DFT results

1. hexagonal cadmium sulfide, Ge_S: DD-RSH-CAM (remark: a charge may not be stable) E(+2/+1) - E_VBM 1.46 eV, E_CBM - E(+2/+1) 1.35 eV, E(+1/0) - E_VBM 1.59 eV, E_CBM - E(+1/0) 1.22 eV, E(−1/−2) - E_VBM 2.79 eV, E_CBM - E(−1/−2) 0.02 eV